DFT results

Within r2SCAN+rVV10, fcc Pt(100) on a rhombohedral LaCuO₂(011̄2) substrate is found to have a shortest distance across of 2.12 Å and an interface dipole of 2.24 eV.
Within r2SCAN+rVV10 with HSE06 band edges, P63/mmc Tc(10-11) on Pbca HfO2(010) (remark: this method failed a lab check: a barrier's change between two metals on one substrate) is found to have an electron barrier of 1.49 eV and a hole barrier of 4.52 eV.